Calculated properties

When GeSn2S3Se3 (R3, rhombohedral) is calculated with rVV10, the heat of formation is -0.30 eV per atom.